{"formula": "tetragonal Zn₅In₂S₈", "sg": "I-4m2", "xc": "r2SCAN's bands fitted to HSE06's (with spin-orbit coupling)", "Eg of the adopted band structure in HSE06 with spin-orbit interaction [eV]": 2.62}
{"formula": "Cd4Te3S", "sg": "Pmm2", "xc": "r2SCAN's bands fitted to HSE06's (with spin-orbit coupling)", "Eg of the adopted band structure in HSE06 with spin-orbit interaction [eV]": 1.15}
{"formula": "cubic Cu₄HfSe₄", "sg": "P-43m", "case": "temperature: 600, bands: hse06, carriers: electrons, doping: 19", "xc": "r2SCAN's bands fitted to HSE06's (with spin-orbit coupling)", "Eg of the adopted band structure in HSE06 with spin-orbit interaction [eV]": 2.42}
{"formula": "Pb2Bi2O2S3", "sg": "C2/m", "xc": "r2SCAN's bands fitted to HSE06's (with spin-orbit coupling)", "Eg of the adopted band structure in HSE06 with spin-orbit interaction [eV]": 1.31}